{"compound": "BaMgHF3", "space_group": "Cmc21", "method": "r²SCAN+rVV10", "hydrostatic charge constant (dh) [pC/N]": 10.6, "minimum principal piezoelectric strain coefficient for a field along the polar axis [pC/N]": -5.4, "maximum shear piezoelectric coefficient [pC/N]": 12.3, "max. thickness-shear k² [%]": 5.5}
{"compound": "orthorhombic Ba3WO5Cl2", "space_group": "Imm2", "method": "r²SCAN+rVV10", "hydrostatic charge constant (dh) [pC/N]": 23.8, "minimum principal piezoelectric strain coefficient for a field along the polar axis [pC/N]": -15.8, "maximum shear piezoelectric coefficient [pC/N]": 34.2, "max. thickness-shear k² [%]": 10.3}
{"compound": "trigonal Na2PtF6", "space_group": "P321", "method": "DFT (r2SCAN)", "hydrostatic charge constant (dh) [pC/N]": 0.0, "maximum shear piezoelectric coefficient [pC/N]": 3.2, "max. thickness-shear k² [%]": 0.3}
{"compound": "wurtzite MgS", "space_group": "P6_3mc", "method": "r²SCAN+rVV10", "hydrostatic charge constant (dh) [pC/N]": 1.3, "minimum principal piezoelectric strain coefficient for a field along the polar axis [pC/N]": -6.2, "maximum shear piezoelectric coefficient [pC/N]": 17.6, "max. thickness-shear k² [%]": 10.9}
{"compound": "rhombohedral KBrO3", "space_group": "R3m", "method": "DFT (r2SCAN)", "hydrostatic charge constant (dh) [pC/N]": 32.3, "minimum principal piezoelectric strain coefficient for a field along the polar axis [pC/N]": -6.2, "maximum shear piezoelectric coefficient [pC/N]": 36.9, "max. thickness-shear k² [%]": 15.0}
{"compound": "TiPN3", "space_group": "Pmc21", "method": "DFT (r2SCAN)", "hydrostatic charge constant (dh) [pC/N]": 2.0, "minimum principal piezoelectric strain coefficient for a field along the polar axis [pC/N]": -4.0, "maximum shear piezoelectric coefficient [pC/N]": 22.2, "max. thickness-shear k² [%]": 8.8}
{"compound": "orthorhombic Ca2BiVO6", "space_group": "Cmc2_1", "method": "DFT (r2SCAN)", "hydrostatic charge constant (dh) [pC/N]": 5.2, "minimum principal piezoelectric strain coefficient for a field along the polar axis [pC/N]": -1.8, "maximum shear piezoelectric coefficient [pC/N]": 6.5, "max. thickness-shear k² [%]": 0.9}
{"compound": "SrBr2", "space_group": "Pca21", "method": "DFT (r2SCAN)", "hydrostatic charge constant (dh) [pC/N]": 13.2, "minimum principal piezoelectric strain coefficient for a field along the polar axis [pC/N]": -4.0, "maximum shear piezoelectric coefficient [pC/N]": 13.0, "max. thickness-shear k² [%]": 2.5}
{"compound": "GaSbO3", "space_group": "Pc", "method": "DFT (r2SCAN)", "hydrostatic charge constant (dh) [pC/N]": 3.0, "maximum shear piezoelectric coefficient [pC/N]": 53.2, "max. thickness-shear k² [%]": 38.9}
{"compound": "orthorhombic NaOH·H2O", "space_group": "Pna2_1", "method": "DFT (r2SCAN)", "hydrostatic charge constant (dh) [pC/N]": 5.5, "minimum principal piezoelectric strain coefficient for a field along the polar axis [pC/N]": -11.4, "maximum shear piezoelectric coefficient [pC/N]": 21.3, "max. thickness-shear k² [%]": 7.5}
{"compound": "tetragonal Li2CaTiO4", "space_group": "I-42m", "method": "DFT (r2SCAN)", "hydrostatic charge constant (dh) [pC/N]": 0.0, "maximum shear piezoelectric coefficient [pC/N]": 120.0, "max. thickness-shear k² [%]": 36.8}
{"compound": "YBiNb2O8", "space_group": "C2", "method": "DFT (r2SCAN)", "hydrostatic charge constant (dh) [pC/N]": 3.3, "minimum principal piezoelectric strain coefficient for a field along the polar axis [pC/N]": -7.4, "maximum shear piezoelectric coefficient [pC/N]": 16.3, "max. thickness-shear k² [%]": 1.9}
{"compound": "rhombohedral BaTiO3", "space_group": "R3m", "method": "DFT (r2SCAN)", "hydrostatic charge constant (dh) [pC/N]": 23.6, "minimum principal piezoelectric strain coefficient for a field along the polar axis [pC/N]": 5.4, "maximum shear piezoelectric coefficient [pC/N]": 330.3, "max. thickness-shear k² [%]": 78.5}
{"compound": "rhombohedral Rb4Ta3SbO12", "space_group": "R3m", "method": "DFT (r2SCAN)", "hydrostatic charge constant (dh) [pC/N]": 25.5, "minimum principal piezoelectric strain coefficient for a field along the polar axis [pC/N]": 7.7, "maximum shear piezoelectric coefficient [pC/N]": 77.9, "max. thickness-shear k² [%]": 43.3}
{"compound": "Li2CaGeO4", "space_group": "I-42m", "method": "DFT (r2SCAN)", "hydrostatic charge constant (dh) [pC/N]": 0.0, "maximum shear piezoelectric coefficient [pC/N]": 39.9, "max. thickness-shear k² [%]": 22.2}
{"compound": "orthorhombic LiBO2", "space_group": "Pca2_1", "method": "DFT (r2SCAN)", "hydrostatic charge constant (dh) [pC/N]": 1.5, "minimum principal piezoelectric strain coefficient for a field along the polar axis [pC/N]": -3.0, "maximum shear piezoelectric coefficient [pC/N]": 7.4, "max. thickness-shear k² [%]": 4.5}
{"compound": "monoclinic TaO(PO4)", "space_group": "Cc", "method": "DFT (r2SCAN)", "hydrostatic charge constant (dh) [pC/N]": 15.4, "maximum shear piezoelectric coefficient [pC/N]": 66.6, "max. thickness-shear k² [%]": 31.1}
{"compound": "orthorhombic CdHSI", "space_group": "Pmn2_1", "method": "DFT (r2SCAN)", "hydrostatic charge constant (dh) [pC/N]": 75.1, "minimum principal piezoelectric strain coefficient for a field along the polar axis [pC/N]": -28.0, "maximum shear piezoelectric coefficient [pC/N]": 103.3, "max. thickness-shear k² [%]": 26.2}
{"compound": "monoclinic Zr3SnO8", "space_group": "P2", "method": "DFT (r2SCAN)", "hydrostatic charge constant (dh) [pC/N]": 0.5, "minimum principal piezoelectric strain coefficient for a field along the polar axis [pC/N]": -0.7, "maximum shear piezoelectric coefficient [pC/N]": 24.1, "max. thickness-shear k² [%]": 7.7}
{"compound": "SrCaIBr3", "space_group": "Pc", "method": "r²SCAN+rVV10", "hydrostatic charge constant (dh) [pC/N]": 5.4, "maximum shear piezoelectric coefficient [pC/N]": 28.5, "max. thickness-shear k² [%]": 7.8}
{"compound": "trigonal Pr6O7Se2", "space_group": "P31m", "method": "DFT (r2SCAN)", "hydrostatic charge constant (dh) [pC/N]": 7.1, "minimum principal piezoelectric strain coefficient for a field along the polar axis [pC/N]": 0.2, "maximum shear piezoelectric coefficient [pC/N]": 5.0, "max. thickness-shear k² [%]": 1.1}
{"compound": "Li2GeO3", "space_group": "P61", "method": "DFT (r2SCAN)", "hydrostatic charge constant (dh) [pC/N]": 3.2, "minimum principal piezoelectric strain coefficient for a field along the polar axis [pC/N]": -6.7, "maximum shear piezoelectric coefficient [pC/N]": 18.7, "max. thickness-shear k² [%]": 14.9}
{"compound": "tetragonal Na2LiPS4", "space_group": "I-42m", "method": "r²SCAN+rVV10", "hydrostatic charge constant (dh) [pC/N]": 0.0, "maximum shear piezoelectric coefficient [pC/N]": 70.6, "max. thickness-shear k² [%]": 36.0}
{"compound": "cubic Na2BaOsH6", "space_group": "F-43m", "method": "DFT (r2SCAN)", "hydrostatic charge constant (dh) [pC/N]": 0.0, "maximum shear piezoelectric coefficient [pC/N]": 21.0, "max. thickness-shear k² [%]": 8.8}
{"compound": "monoclinic Rb2W4O13", "space_group": "P2", "method": "DFT (r2SCAN)", "hydrostatic charge constant (dh) [pC/N]": 8.5, "minimum principal piezoelectric strain coefficient for a field along the polar axis [pC/N]": -18.2, "maximum shear piezoelectric coefficient [pC/N]": 42.0, "max. thickness-shear k² [%]": 18.5}
{"compound": "tetragonal Ba4H4ICl3", "space_group": "P4mm", "method": "r²SCAN+rVV10", "hydrostatic charge constant (dh) [pC/N]": 8.5, "minimum principal piezoelectric strain coefficient for a field along the polar axis [pC/N]": -2.7, "maximum shear piezoelectric coefficient [pC/N]": 13.2, "max. thickness-shear k² [%]": 2.2}
{"compound": "tetragonal Li2CaSiO4", "space_group": "I-42m", "method": "DFT (r2SCAN)", "hydrostatic charge constant (dh) [pC/N]": 0.0, "maximum shear piezoelectric coefficient [pC/N]": 25.5, "max. thickness-shear k² [%]": 13.9}
{"compound": "tetragonal Li2ZnTiO4", "space_group": "I-4", "method": "DFT (r2SCAN)", "hydrostatic charge constant (dh) [pC/N]": 0.0, "maximum shear piezoelectric coefficient [pC/N]": 7.6, "max. thickness-shear k² [%]": 3.5}
{"compound": "rhombohedral LiSrBr3", "space_group": "R3c", "method": "DFT (r2SCAN)", "hydrostatic charge constant (dh) [pC/N]": 30.9, "minimum principal piezoelectric strain coefficient for a field along the polar axis [pC/N]": 0.7, "maximum shear piezoelectric coefficient [pC/N]": 22.0, "max. thickness-shear k² [%]": 4.2}
{"compound": "NaSrBrCl2", "space_group": "P63mc", "method": "DFT (r2SCAN)", "hydrostatic charge constant (dh) [pC/N]": 36.0, "maximum shear piezoelectric coefficient [pC/N]": 65.3, "max. thickness-shear k² [%]": 18.2}
{"compound": "tetragonal Rb2SbCl5", "space_group": "I4mm", "method": "r²SCAN+rVV10", "hydrostatic charge constant (dh) [pC/N]": 2.0, "minimum principal piezoelectric strain coefficient for a field along the polar axis [pC/N]": -0.3, "maximum shear piezoelectric coefficient [pC/N]": 6.1, "max. thickness-shear k² [%]": 0.6}
{"compound": "orthorhombic K2SnO3", "space_group": "Cmc2_1", "method": "DFT (r2SCAN)", "hydrostatic charge constant (dh) [pC/N]": 0.9, "minimum principal piezoelectric strain coefficient for a field along the polar axis [pC/N]": -11.5, "maximum shear piezoelectric coefficient [pC/N]": 26.9, "max. thickness-shear k² [%]": 9.0}